DFT results

Task: estimate the r2SCAN + one-dimensional multiphonon theory with HSE06 coupling result for the P_O defect in monoclinic HfO₂ (P2₁/c) (O site surrounded by 3 Hf atoms averaging 2.08 Å away, m_tot(q = +1) = 0 μB, m_tot(q = 0) = 1 μB) (remark: it has rearranged away from the named sites; a lower electronic state was found; one charge is never the lowest (negative U); the carrier changes its orbital on the way; from an extrapolated curve; near or past the s-wave limit, so it only shows fast capture; such values missed their lab check badly, and real capture can be far faster).
Answer: σn (direct multiphonon, 300 K, q = +1) 2.2e-13 cm²

Task: estimate the r2SCAN + one-dimensional multiphonon theory with HSE06 coupling result for the Be_C defect in 4H-SiC (quasi-cubic (k) C site, total magnetic moment 0 μB for q = +2 and 1 μB for q = +1, metastable configuration for q = +1) (remark: it has rearranged away from the named sites; one charge is never the lowest (negative U); such values missed their lab check badly, and real capture can be far faster).
Answer: hole capture cross section by direct multiphonon emission at 300 K for the defect in charge state +1 3.4e-19 cm²

Q: What does r2SCAN + one-dimensional multiphonon theory with HSE06 coupling give for the Ni_Ga defect in wurtzite GaN (total magnetic moment 3 μB for q = 0 and 2 μB for q = -1) (remark: other routes probably dominate; such values missed their lab check badly, and real capture can be far faster)?
A: The hole capture cross section by direct multiphonon emission at 300 K for the defect in charge state -1 is 3e-18 cm².

Q: What does HISS + one-dimensional multiphonon theory with HSE06 coupling give for the Sb_Si defect in beta-Si₃N₄ (P6₃/m) (total spin moment of 1 μB in the 0 charge state and 0 μB in the -1 charge state, with a metastable structure in the -1 charge state) (remark: one charge is never the lowest (negative U); depends on where the coupling is taken; such values missed their lab check badly, and real capture can be far faster)?
A: The σn (direct multiphonon, 300 K, q = 0) is 2.3e-16 cm².

Task: estimate the HSE06 + one-dimensional multiphonon theory result for the W_In defect in InGaZnO₄ (P2/m) (ordered cation arrangement, at the In site with 6 O nearest neighbours, mean distance 2.19 Å, net magnetization 0 μB in charge state +3 and 1 μB in charge state +2) (remark: near or past the s-wave limit, so it only shows fast capture; such values missed their lab check badly, and real capture can be far faster).
Answer: σn (direct multiphonon, 300 K, q = +3) 4.5e-13 cm², σn (direct multiphonon, 150 K, q = +3) 9.2e-13 cm², σn (direct multiphonon, 450 K, q = +3) 2.9e-13 cm², electron trapping coefficient at 300 K via direct multiphonon emission, trap charge state +3 prior to capture 1.1e-05 cm³/s and Eσ for electron capture near 300 K, initial charge state q = +3 -0.03 eV